Simulation summary

DFT (LDA) predicts that In$_{6}$Al$_{3}$GaP$_{4}$As$_{6}$ (Pm, No. 6) (remark: doubtful: it includes the strain energy of another functional's geometry) has a mixing enthalpy with respect to R3m In$_{3}$Ga$_{2}$P$_{2}$As$_{3}$ and R3m In$_{3}$Al$_{2}$P$_{2}$As$_{3}$ of -2.818 meV/atom. DFT (LDA) gives In$_{6}$AlGa$_{3}$P$_{4}$As$_{6}$ (Pm, No. 6) (remark: doubtful: it includes the strain energy of another functional's geometry) a mixing enthalpy with respect to R3m In$_{3}$Ga$_{2}$P$_{2}$As$_{3}$ and R3m In$_{3}$Al$_{2}$P$_{2}$As$_{3}$ of -3.445 meV/atom.